Simulation summary

Formula; Space group; Theory; Result
Cs2TeCl4I2; I4/mmm; r2SCAN; "density 3.851 g/cm³; mean distance to the nearest neighbour 2.941 Å; lattice constant a 8.039 Å; lattice constant c 10.53 Å; mean distance from I to its nearest neighbour 2.946 Å"
Ti5W; R32, rhombohedral; LDA; volume 15.9 Å³ per atom